Simulation summary

| Compound | Symmetry | System | Functional | Remark | Cu 2p BE shift referenced to the copper-on-gallium defect with charge -2 [eV] | Initial-state component of the Cu 2p XPS chemical shift, referenced to copper substituting for gallium in the -2 charge state [eV] | Cu 2p XPS shift due to final-state effects (referenced to copper substituting for gallium in the -2 charge state) [eV] |
|---|---|---|---|---|---|---|---|
| zinc-blende GaAs | F-43m | Cu on Ga's site next to O on As's site, charge -1, atom: Cu with 3 As at 2.30 Å, part of the defect | r²SCAN ΔSCF | such values missed their lab check, which had only other elements; one k-point can split like atoms by about 0.3 eV | 0.40 | 0.08 | 0.32 |